α-cristobalite SiO2(101) surface with 4.9 single silanol groups per nm², band of the torsion of SeH bonded to Hf (one mode per cell) at the reacting site after the step O-HfCl3* + H2Se → O-HfCl2(SeH)* + HCl (earlier: HfCl4 binds at O-H and loses Cl as HCl), A_cell = 1.6 nm² / DFT (PBEsol) (remark: not checked against measurements; the product may have lower forms; less sure, as it couples to atoms that were held) / infrared intensity (per cell, field normal to the surface) 0.1 km/mol
otherwise H-covered Si(110), band of the bend of SiH bonded to three Si (mixed with the bend of SiH bonded to Ge and two Si; 2 modes per cell) at the reacting site after the step SiH2Cl2(g) → SiHCl2* + H* (at two bonded surface atoms (bare Ge and bare Ge)), 1.3 nm² cell / r2SCAN+rVV10 (remark: not checked against measurements; the product may have lower forms) / infrared intensity (per cell, field normal to the surface) 0.9 km/mol
hydroxylated α-Al2O3(0001) surface with 15.3 bridging OH groups per nm², band of the O-H stretch of OH bonded to two Al (3 modes per cell) at the reacting site after the step O-H* + HfI4 → O-HfI3* + HI, A_cell = 1.4 nm² / r2SCAN+rVV10 (remark: not checked against measurements; the product may have lower forms) / infrared intensity (per cell, field normal to the surface) 100 km/mol
Si0.5Ge0.5(100) bearing OH at the Si end and H at the Ge end of each dimer, zigzagging along the dimer row, band of the rock of CH3 bonded to Si (the highest in wavenumber of 3 such; 3 modes per cell) at the reacting site after the step O-H* + SiMe3(NMe2) → O-SiMe3* + HNMe2, A_cell = 1.2 nm² / DFT (PBEsol) (remark: not checked against measurements; one random arrangement of the alloy; the product may have lower forms; rough, from few k-points) / infrared intensity (per cell, summed over both in-plane directions) 480 km/mol
Ru(0001), with a quarter layer of O in hcp hollows (2×2), band of the rock of CH3 bonded to Al and Ru (the higher in wavenumber of 2 such; one mode per cell) at the reacting site after the step AlMe3 → AlMe2* + Me*, 1.0 nm² cell / DFT (PBEsol) (remark: not checked against measurements; the product may have lower forms) / infrared intensity (per cell, field normal to the surface) 0.1 km/mol
amorphous HfO2 with 6.7 OH per nm², band of the antisymmetric Hf-O stretch of OH bonded to two Hf (one mode per cell) at the reacting site before the step O-H* + O-HfCl3* → (O)2HfCl2* + HCl (earlier: HfCl4 binds at O-H and loses Cl as HCl), 1.2 nm² cell / r2SCAN+rVV10 (remark: not checked against measurements; one small patch, and a learned potential made the glass) / infrared intensity (per cell, field normal to the surface) 36 km/mol
amorphous Si3N4 with surface NH2 (4.3 nm⁻²) and NH (4.3 nm⁻²), band of the bend of NH bonded to two Si (one mode per cell) at the reacting site before the step N-H* + SiMe3(NMe2) → N-SiMe3* + HNMe2, A_cell = 1.2 nm² / DFT (PBEsol) (remark: not checked against measurements; one small patch, and a learned potential made the glass) / infrared intensity (per cell, field normal to the surface) 1.3 km/mol
amorphous InGaZnO4 surface model (OH coverage = 6.9 nm⁻²), band of the Si-H stretch of SiH3 bonded to O (the highest in wavenumber of 3 such; one mode per cell) at the reacting site after the step O-H* + SiH3(NiPr2) → O-SiH3* + HNiPr2, A_cell = 1.2 nm² / rev-vdW-DF2 (remark: not checked against measurements; one small patch, and a learned potential made the glass; the product may have lower forms) / infrared intensity (per cell, field normal to the surface) 35 km/mol
adsorbate-free Ge(001)-(2x1), band of the Si-H stretch of SiH3 bonded to Si (the lower in wavenumber of 2 such; one mode per cell) at the reacting site after the step Si2H6(g) → Si2H5* + H* (at neighbouring atoms of two dimers in one row (bare Ge and bare Ge)), A_cell = 2.6 nm² / r2SCAN+rVV10 (remark: not checked against measurements; the product may have lower forms) / infrared intensity (per cell, field normal to the surface) 12 km/mol
clean Al(111), band of the Mo-Cl stretch of Cl bonded to Mo (one mode per cell) at the reacting site after the step MoO2Cl2 → MoOCl2* + O*, A_cell = 1.1 nm² / rev-vdW-DF2 (remark: not checked against measurements; the product may have lower forms) / infrared intensity (per cell, field normal to the surface) 4.0 km/mol
hydroxylated monoclinic ZrO2(001) slab carrying 7.5 bridging OH groups per square nanometer, band of the Zr-O stretch of O bonded to Mo and Zr (one mode per cell) at the reacting site after the step O-H* + MoO2Cl2 → O-MoO2Cl* + HCl, A_cell = 1.1 nm² / DFT (PBEsol) (remark: not checked against measurements; the product may have lower forms; less sure, as it couples to atoms that were held) / infrared intensity (per cell, field normal to the surface) 2.1 km/mol
clean Au(111), band of the umbrella of CH3 bonded to Si (3 modes per cell) at the reacting site after the step SiMe3(NMe2) → SiMe3* + NMe2*, A_cell = 1.2 nm² / DFT (PBEsol) (remark: not checked against measurements; the real surface's full reconstruction is left out; the product may have lower forms) / infrared intensity (per cell, field normal to the surface) 1.8 km/mol
clean Rh(111), band of the antisymmetric Ti-Cl stretch of Cl bonded to Rh and Ti (one mode per cell) at the reacting site before the step TiCl3* → TiCl2* + Cl* (earlier: TiCl4 dissociates at its bond to Cl), A_cell = 1.0 nm² / rev-vdW-DF2 (remark: not checked against measurements) / infrared intensity (per cell, field normal to the surface) 0.0 km/mol
bare Mo(110), band of the antisymmetric deformation of CH3 bonded to Si (2 modes per cell) at the reacting site after the step SiMe3(NMe2) → SiMe3* + NMe2*, 1.1 nm² cell / r2SCAN+rVV10 (remark: not checked against measurements; the product may have lower forms) / infrared intensity (per cell, field normal to the surface) 0.3 km/mol